First-principles data

TaW2 (P-3m1) by DFT-r2SCAN => colour parameter L* 79, a* 2, b* 4, CIELAB chroma C* 4
Bi2V3(PO4)6 (P1) by r²SCAN+U => electron effective mass m* 36.00 m0
ZrCoZn4 (Pmma) by DFT-r2SCAN => ΔH_f -0.18 eV atom⁻¹
La4Ir3Cu (Pmm2) by DFT-r2SCAN => N(E_F) with SOC 0.60 per eV per atom, SOC-corrected cohesive energy 5.43 eV atom⁻¹
K2S2O8 (potassium persulfate) (P-1) by DFT-r2SCAN => hole effective mass at 9° from the b axis 18 m0, m* of holes at 8° from the c-axis 41 m0, hole effective mass at 2° from the normal to the bc plane 43 m0
Rb2CuCl3F (Amm2) by r²SCAN+rVV10 => electron effective mass m* 10.00 m0
Ag2PbNiCl8 (P2/m) by r²SCAN+U+rVV10 => ΔH_f -0.78 eV atom⁻¹
TiVC (Pnma) by DFT-r2SCAN => mean atomic volume 11.9 Å³ per atom
BaCr2S4 (Pmmn) by DFT-r2SCAN => elastic stiffness constant C44 23.8 GPa, elastic stiffness constant C55 40.4 GPa, elastic stiffness constant C66 15.8 GPa
Mg5Au4Ga4 (I4/m) by DFT-r2SCAN => mean atomic volume 18.6 Å³ per atom
Ca5Zn4In (P4/mmm) by DFT-r2SCAN => ΔH_f -0.30 eV atom⁻¹
Tl3Er2TmTe6 (C2/m) by r²SCAN+rVV10 (remark: 4f levels left out) => energy above the convex hull 0.0 meV atom⁻¹, theoretical density 7.80 g cm⁻³, ΔE_f with SOC -1.176 eV atom⁻¹